Within LDA on r2SCAN+rVV10 geometries, a ferroelectric o-phase (Pca21) Hf₀.₅Zr₀.₅O₂ (001) layer between two grounded Mo (110) contacts (8 cation planes, ordered alloy, bcc Mo strained to fit, abrupt single-domain slab, polarization taken from cubic fluorite, bottom to top, O interstitial sitting between cation planes 5 and 6 from the bottom, one per 79 Å², neutral cell) (remark: not checked against measurements; the added atom left the layer that it was put in; the defect may be spread over several sites; includes a change in the film far from the defect) is found to have a raw formation energy of an added O atom with respect to O₂ at 0 K of -4.03 eV.

Within r2SCAN+rVV10, a ferroelectric o-phase (Pca21) Hf₀.₅Zr₀.₅O₂ (111) layer between two grounded Ru (0001) contacts (6 cation planes thick, ordered alloy, hcp Ru strained to fit the film, abrupt single-domain model, polarization counted from cubic fluorite, polarized from bottom to top, with one added O atom just above cation plane 4 from the bottom (by its place in the cubic fluorite), one per 45 Å², neutral cell) (remark: not checked against measurements; the added atom left the layer that it was put in) is found to have a raw formation energy of an added O atom with respect to O₂ at 0 K of -3.34 eV, an electrons transferred from defect to bottom-electrode atoms (Bader) of -0.03, a defect-to-top-electrode electron transfer (Bader, electrode atoms only) of -0.82 and a Bader charge of the added O of -1.16 e.